Calculated properties

Cl on O's site in amorphous InGaZnO4 (cooled at 3 K/ps), at an O site originally bonded to Zn at 1.99 Å, In at 2.03 Å, In at 2.05 Å by HISS (remark: a learned potential made the glass; not checked against measurements; one site in one model; may include the glass's own relaxation) -> Fermi level, counted upwards from the conduction band minimum, at which the ion takes two electrons and parts into a neutral O vacancy and a distant ion (charge +1) 0.04 eV